DFT (r2SCAN) run on CdLaPO [P4/nmm] finished: D_calc = 6.21 g/cm³, energy relative to competing phases = 8 meV per atom, energy of cohesion = 4.79 eV per atom
HSE06+D3 run on SnTe2S8O18F6 [P-1] finished: calculated minimum direct energy gap = 2.17 eV, D_calc = 2.90 g/cm³, energy relative to competing phases = 35 meV per atom
r2SCAN+rVV10 run on PbSe3 [P21/m] finished: formation energy from the elements = -0.24 eV per atom
hybrid DFT (HSE06) run on GeOF2 [Cc] finished: formation energy from the elements = -2.08 eV per atom
DFT (r2SCAN) run on Pd3Te4 [Fd-3m] finished: magnetic moment = 0.00 μB per atom
hybrid DFT (HSE06) run on SnGa5KAsP5 [P3m1], temperature: 300 finished: lattice thermal conductivity along the most conductive direction at 300 K from the Boltzmann transport equation with HSE06 = 15.57 W/m-K, average lattice thermal conductivity without isotope scattering at 300 K from the Boltzmann transport equation using HSE06 = 11.44 W/m-K, four-phonon scattering rate normalized to the total rate for heat-carrying phonons at 300 K (BTE at the HSE06 level) = 12.1 %, HSE06 BTE mean free path Λ_50 at 50% thermal conductivity accumulation at 300 K = 54.4 nm, lattice thermal conductivity κ_a at 300 K (Boltzmann transport, HSE06 hybrid functional) = 15.57 W/m-K, b-axis lattice thermal conductivity at 300 K (HSE06, phonon BTE) = 15.57 W/m-K
Boltzmann equation in the hybrid HSE06 run on ordered In0.2Al0.8N [P21], temperature: 300, grain: 20 finished: average κ_L at 300 K (HSE06, BTE) = 70.41 W/m-K, lattice contribution to the thermal conductivity at 300 K, minimized over direction (Boltzmann equation, HSE06 hybrid functional) = 64.23 W/m-K, max/min LTC anisotropy at 300 K (DFT-HSE06 + BTE) = 1.25, mean relative phonon linewidth at 300 K (BTE, HSE06) = 0.30 %, fractional contribution of the wave-like channel to κ_ph at T = 300 K (BTE, HSE06 force constants) = 0.00 %, average lattice thermal conductivity at 300 K for a grain size of 20 nm (HSE06) = 8.6 W/m-K
DFT (r2SCAN) run on CuLa2Ge3 [P-6m2] finished: formation energy from the elements = -0.75 eV per atom
r2SCAN's bands fitted to HSE06's (with spin-orbit coupling) run on Mg2BaSb2 [P-3m1], temperature: 300, bands: hse06, carriers: electrons, doping: 19 finished: E_g used (HSE06+SOC) = 1.15 eV
r2SCAN+rVV10 run on CuK3O2F2(107) slab [Immm] finished: surface energy γ = 0.44 J m-2
r2SCAN's bands fitted to HSE06's (with spin-orbit coupling) run on Co5Ta2Ti3Li3Ge5 [C2] finished: HSE06+SOC band gap of the bands used (negative for band overlap) = 1.67 eV
DFT (r2SCAN) run on Hf2Nb9Tc [C2/m], (010) surface finished: surface energy γ = 2.17 J m-2
DFT (r2SCAN) run on MoWCuO7 [P-1] finished: average volume per atom = 13.1 Å³ per atom
DFT (r2SCAN) run on WK12O6 [R-3] finished: bulk modulus = 5 GPa
DFT (r2SCAN) run on ordered MgSe0.2S0.8 [R3m], temperature: 300, grain: 20 finished: c-axis phonon thermal conductivity κ_ph at T = 300 K (Boltzmann transport equation, r²SCAN meta-GGA) = 9.96 W/m-K
r2SCAN with independent particles and HSE06's gap, at 589 nm run on caesium auride (CsAu) [Fm-3m] finished: birefringence at 589 nm (if below the direct band gap) = 0.000, index of refraction at λ = 589 nm (if hν is below the direct bandgap) = 2.31
r2SCAN+U run on Mo4Tl2O13 [R3] finished: average volume per atom = 16.8 Å³ per atom
PBE0 run on strontium hafnium oxide (SrHfO3) [P4mm] finished: calculated VBM–CBM gap = 6.12 eV [expt.: SrHfO3 (cubic perovskite, Pm-3m): band gap 6.1 eV]
DFT (r2SCAN) run on Pb3In4Hg2(10-10) slab [P-3m1] (remark: perhaps lowered by a distortion) finished: surface energy γ = 0.37 J m-2
DFT (r2SCAN) run on NiCo2Fe5 [P4/mmm] finished: shear modulus of elasticity = 104 GPa, Young's modulus E = 265 GPa
r2SCAN+U run on InCo3Mg6Cu13Sb3O26 [R3] finished: D_calc = 5.68 g/cm³
r2SCAN+rVV10 run on AlCaSrGeO6(210) slab [F-43m] finished: surface energy γ = 1.51 J m-2
hybrid DFT (HSE06) run on vanadium antimonate (VSbO4) [C2/c], carriers: holes finished: HSE06 hole effective mass along the lightest direction = 0.52 m_0, HSE06 hole effective mass along the heaviest direction = 4.57 m_0, assured m*_DOS,h (HSE06) = 2.49 m_0, valence band complexity factor N_v*K* from HSE06 = 6.6, assured hole Fermi surface complexity factor (HSE06) = 3.5, minimum same-k energy spacing between the topmost valence band and the next near the valence band maximum in HSE06 = 0.84 eV
DFT (r2SCAN) run on Ta2W3Si10 [C2/m], (041) surface finished: workfunction = 4.88 eV